formula & system & functional & remark & result \\
\hline
otherwise hydrogen-terminated Si(001) 2x1 surface & reaction H2S(g) → SH* + H* (dissociative adsorption) at the two atoms of one dimer (bare Si and bare Si), 2.36 nm² supercell & transition-state theory on HSE06-D3(BJ)//r2SCAN+rVV10 with a CCSD(T) cluster correction & r2SCAN+rVV10 missed its lab check on barriers & log₁₀ of the first-order rate constant for reaction from the adsorbed state, in s⁻¹, at 1000 °C 11.4 \\
silanol-terminated SiO₂(101) in the α-cristobalite structure, αOH = 4.9 OH/nm² (single silanols only) & reaction Hf-O-H* + LaCp3 → Hf-O-La(C5H5)2* + CpH (next cycle's ligand exchange; following O-H* + HfCl4 → O-HfCl3* + HCl and then O-HfCl3* + H2O → O-HfCl2(OH)* + HCl and then O-HfCl2(OH)* + H2O → O-HfCl(OH)2* + HCl and then O-HfCl(OH)2* + H2O → O-Hf(OH)3* + HCl; the grafted Hf is bonded to one O and one OH of the surface), 1.63 nm² supercell & transition-state theory on rev-vdW-DF2//r2SCAN+rVV10 & r2SCAN+rVV10 missed its lab check on barriers; the products lie above the transition state & log₁₀ of the first-order rate constant for reaction from the adsorbed state, in s⁻¹, at 100 °C 6.1; log₁₀ of the first-order rate constant for reaction from the adsorbed state, in s⁻¹, at 200 °C 7.5; log₁₀ of the first-order rate constant for reaction from the adsorbed state, in s⁻¹, at 300 °C 8.4; log₁₀ of the first-order rate constant for reaction from the adsorbed state, in s⁻¹, at 400 °C 9.0 \\
clean Ge-terminated Si(001)-(2×1) (three Ge layers) & reaction Si2H6(g) → Si2H5* + H* (dissociative adsorption) at the two atoms of one dimer (bare Ge and bare Ge), 2.36 nm² supercell & transition-state theory on r2SCAN+rVV10 & this method missed its lab check on barriers & log₁₀ of the first-order rate constant for reaction from the adsorbed state, in s⁻¹, at 800 °C 9.6; log₁₀ of the first-order rate constant for reaction from the adsorbed state, in s⁻¹, at 1000 °C 10.0 \\